Calculated properties

wurtzite AlN, B-on-Al substitution, charge 0, C3v symmetry, atom: the defect's B, with 4 N as neighbours / r2SCAN / largest wavenumber from the one-atom partial Hessian (rest of the lattice frozen): 631 cm-1 / middle principal Einstein frequency of the atom with the rest of the lattice held fixed: 605 cm-1 / ν̃_E (softest axis, all other atoms fixed): 603 cm-1
baddeleyite (ZrO2), complex formed by a N-on-O substitution and H at an interstitial site, charge 0, at a 3-fold site of O, C1 symmetry, atom: the defect's H, with 1 N and 2 Zr as neighbours / r2SCAN / largest wavenumber from the one-atom partial Hessian (rest of the lattice frozen): 3279 cm-1 / middle principal Einstein frequency of the atom with the rest of the lattice held fixed: 844 cm-1 / ν̃_E (softest axis, all other atoms fixed): 640 cm-1
monoclinic ZnGaInO4 (P2/m, monoclinic), complex formed by a N-on-O substitution and an In monovacancy, Ga and Zn ordered in rows, charge +2, C1 symmetry, atom: the defect's N, with 2 O as neighbours / r2SCAN / largest wavenumber from the one-atom partial Hessian (rest of the lattice frozen): 999 cm-1 / middle principal Einstein frequency of the atom with the rest of the lattice held fixed: 949 cm-1 / ν̃_E (softest axis, all other atoms fixed): 284 cm-1
β-Si3N4, complex formed by a Hf-on-Si substitution and O at an interstitial site, charge -2, C1 but nearly Cs symmetry, atom: the defect's O, with 1 Si and 1 Hf as neighbours / RPBE at r2SCAN's lattice / largest wavenumber from the one-atom partial Hessian (rest of the lattice frozen): 786 cm-1
anatase TiO2 (I41/amd), F on O's site next to interstitial H, charge +2, C1 but nearly Cs symmetry, atom: the defect's F, with 3 Ti and 2 O as neighbours / r2SCAN (remark: the defect's name may not fit its relaxed structure) / largest wavenumber from the one-atom partial Hessian (rest of the lattice frozen): 449 cm-1 / middle principal Einstein frequency of the atom with the rest of the lattice held fixed: 283 cm-1 / ν̃_E (softest axis, all other atoms fixed): 202 cm-1
alpha-quartz SiO2 (P3221, trigonal), complex formed by a B-on-Si substitution and a Mg-on-Si substitution, charge -1, C1 symmetry, atom: the defect's B, with 3 O as neighbours / r2SCAN / largest wavenumber from the one-atom partial Hessian (rest of the lattice frozen): 1154 cm-1 / middle principal Einstein frequency of the atom with the rest of the lattice held fixed: 1124 cm-1 / ν̃_E (softest axis, all other atoms fixed): 592 cm-1
β-Ga2O3 (C2/m), F on O's site, charge +1, at a 3-fold site of O, Cs symmetry, atom: the defect's F, with 3 Ga as neighbours / r2SCAN / largest wavenumber from the one-atom partial Hessian (rest of the lattice frozen): 410 cm-1 / middle principal Einstein frequency of the atom with the rest of the lattice held fixed: 256 cm-1 / ν̃_E (softest axis, all other atoms fixed): 239 cm-1
diamond cubic Si (Fd-3m, cubic), complex formed by a Ge substitutional and H at an interstitial site, charge +1, nearly C3v symmetry, atom: the defect's H, with 1 Si and 1 Ge as neighbours / r2SCAN (remark: the structure may be metastable in r2SCAN) / largest wavenumber from the one-atom partial Hessian (rest of the lattice frozen): 2104 cm-1 / middle principal Einstein frequency of the atom with the rest of the lattice held fixed: 285 cm-1 / ν̃_E (softest axis, all other atoms fixed): 282 cm-1
4H-SiC, complex formed by a P-on-C substitution and a Sc-on-Si substitution, 4H polytype, charge +1, Cs but nearly C3v symmetry, atom: the defect's P, with 3 Si and 1 Sc as neighbours / r2SCAN / largest wavenumber from the one-atom partial Hessian (rest of the lattice frozen): 460 cm-1 / middle principal Einstein frequency of the atom with the rest of the lattice held fixed: 451 cm-1 / ν̃_E (softest axis, all other atoms fixed): 435 cm-1
bromellite (BeO), complex formed by a B-on-Be substitution and a Be monovacancy, charge +1, C1 symmetry, atom: the defect's B, with 4 O as neighbours / r2SCAN / largest wavenumber from the one-atom partial Hessian (rest of the lattice frozen): 943 cm-1 / middle principal Einstein frequency of the atom with the rest of the lattice held fixed: 791 cm-1 / ν̃_E (softest axis, all other atoms fixed): 758 cm-1
α-Al2O3 (R-3c, rhombohedral), complex formed by a La-on-Al substitution and an O self-interstitial, charge +1, C1 symmetry, atom: the defect's O, with 1 O, 1 Al and 1 La as neighbours / r2SCAN / largest wavenumber from the one-atom partial Hessian (rest of the lattice frozen): 840 cm-1 / middle principal Einstein frequency of the atom with the rest of the lattice held fixed: 596 cm-1 / ν̃_E (softest axis, all other atoms fixed): 355 cm-1
zinc-blende AlAs, complex formed by an O-on-As substitution and H at an interstitial site, charge 0, Cs symmetry, atom: the defect's O, with 3 Al and 1 H as neighbours / r2SCAN (remark: further local modes may be missing) / largest wavenumber from the one-atom partial Hessian (rest of the lattice frozen): 492 cm-1 / middle principal Einstein frequency of the atom with the rest of the lattice held fixed: 425 cm-1 / ν̃_E (softest axis, all other atoms fixed): 308 cm-1
hafnon (HfSiO4), complex formed by a B-on-Si substitution and H at an interstitial site, charge 0, C1 symmetry, atom: the defect's H, with 1 O and 1 Hf as neighbours / r2SCAN / largest wavenumber from the one-atom partial Hessian (rest of the lattice frozen): 3540 cm-1 / middle principal Einstein frequency of the atom with the rest of the lattice held fixed: 975 cm-1 / ν̃_E (softest axis, all other atoms fixed): 587 cm-1
zinc-blende GaAs, complex formed by a Si-on-Ga substitution and H at an interstitial site, charge 0, C3v symmetry, atom: the defect's H, with 1 Si as neighbours / r2SCAN / largest wavenumber from the one-atom partial Hessian (rest of the lattice frozen): 1882 cm-1 / middle principal Einstein frequency of the atom with the rest of the lattice held fixed: 888 cm-1 / ν̃_E (softest axis, all other atoms fixed): 887 cm-1
baddeleyite-type HfO2, N at an interstitial site, charge +3, C1 symmetry, atom: the defect's N, with 2 O and 2 Hf as neighbours / r2SCAN / largest wavenumber from the one-atom partial Hessian (rest of the lattice frozen): 1018 cm-1 / middle principal Einstein frequency of the atom with the rest of the lattice held fixed: 961 cm-1 / ν̃_E (softest axis, all other atoms fixed): 467 cm-1
HfZrO4 (Pc), C on O's site next to C on O's site, polar orthorhombic phase, Hf and Zr in alternate (001) planes, charge -2, at a 4-fold site of O and a 3-fold site of O, C1 symmetry, atom: one of the defect's two C, with 1 C, 2 Hf, 2 Zr and 1 O as neighbours / r2SCAN / largest wavenumber from the one-atom partial Hessian (rest of the lattice frozen): 790 cm-1 / middle principal Einstein frequency of the atom with the rest of the lattice held fixed: 756 cm-1 / ν̃_E (softest axis, all other atoms fixed): 553 cm-1